RPBE predicts that Mn₈Ge (110) (I4/mmm) (slab: large) (remark: relaxed again to a c axis 7% shorter than its try's) has a RPBE adsorption energy of H of -0.53 eV, a RPBE adsorption energy of N of -1.90 eV and a difference in energy of adsorption (H minus N) at the GGA-RPBE level of 1.37 eV.
DFT-r2SCAN gives Ni₃Ga₃Ge₄ (321) (Im-3m) (spin polarization neglected) a vacuum work function of 4.57 eV.
r2SCAN+rVV10 predicts that CoZr₁₆Br₃₁ (10-14) (R3m) has a surface formation energy of 0.36 J/m^2.
DFT-r2SCAN gives TiRu₃ (Pm-3m) a cell volume per atom of 14.0 Å^3/atom.